N at the symmetric Σ9 (221)[1-10] tilt GB in Cu (fcc), interstitial, 1.3 solute atoms/nm²
functional: r2SCAN
d_min(N-Cu): 1.98 Å
Bader charge on the nitrogen solute: -1.20 e
solute-induced expansion normal to the boundary (relative to the clean boundary): 0.05 Å